Simulation summary

compound	symmetry	case	functional	remark	result
rhombohedral Mo3O6W	R3, #146	-	HSE06 hybrid DFT	-	calculated band gap 0.00 eV
tetragonal Co2MgV	P4/mmm, #123	(110) surface, 4.0 Å slab	r2SCAN meta-GGA	doubtful	density of states within about 0.2 eV of the Fermi level 0.630 states/eV per atom; spin polarisation near the Fermi level 7.81 %; largest spin moment on one atom 1.435 μB
monoclinic AsCdGeP	C2, #5	-	HSE06 hybrid DFT	-	calculated widest gap near the Fermi level 1.049 eV; calculated gap between filled and empty levels 1.049 eV
orthorhombic MnO4Rb	Pnma, #62	rhenium-for-manganese substitution, 1-in-4 replacement	HSE06 hybrid DFT	-	lattice constant a 9.523 Å; lattice constant b 6.097 Å; lattice constant c 7.822 Å; mean distance from the doped site to its 4 nearest neighbours 1.718 Å; change in volume per atom 3.202 %
hexagonal Rh3Ta	P6_3/mmc, #194	(0001) surface, 4.4 Å slab	r2SCAN meta-GGA	-	density of states within about 0.2 eV of the Fermi level 1.027 states/eV per atom
tetragonal Sb2U	P4/nmm, #129	silicon-for-antimony substitution (5-fold site), 1-in-16 replacement	DFT (PBEsol)	-	lattice constant a 4.238 Å; lattice constant c 8.433 Å; mean distance from the doped site to its 5 nearest neighbours 3.019 Å; change in volume per atom -1.655 %
monoclinic BBaBiO4	C2/m, #12	(110) surface, 9.5 Å slab	HSE06 hybrid DFT	-	electron affinity 2.25 eV
trigonal As3In6P2Sb	P3m1, #156	nitrogen-for-phosphorus substitution (site 1 of 2), 1-in-6 replacement	r2SCAN meta-GGA	-	substitution energy 1.67 eV
orthorhombic RhSiTa	Pnma, #62	(001) surface, 10.9 Å slab	HSE06 hybrid DFT	-	density of states within about 0.2 eV of the Fermi level 0.338 states/eV per atom
monoclinic AlGa4P3Sb2	Cm, #8	(010) surface, 6.1 Å slab	HSE06 hybrid DFT	-	calculated smallest direct gap 1.146 eV
tetragonal GeTe	P4/m, #83	(001) surface, 9.9 Å slab	HISS	-	ionization potential 5.59 eV
Au4GaSnSb2	I4/mmm	-	DFT (PBEsol)	-	calculated band gap 0.00 eV
orthorhombic AsAuCs2	Cmcm, #63	neutral arsenic monovacancy, 32-site supercell, all Δμ = 0 relative to the elemental phases	r2SCAN+D3(BJ)-ATM	doubtful: it includes the strain energy of another functional's geometry	defect formation energy 3.07 eV
rhombohedral AuBaPd2	R-3m, #166	(11-20) surface, 6.9 Å slab	r2SCAN meta-GGA	-	surface energy 0.95 J/m²
orthorhombic Ni4Ru	Immm, #71	(001) surface, 12.4 Å slab	r2SCAN-L	-	calculated band gap 0.00 eV
cubic Ga5MgO8	F-43m, #216	-	MS2	-	density of states within about 0.4 eV of the Fermi level 0.080 states/eV per atom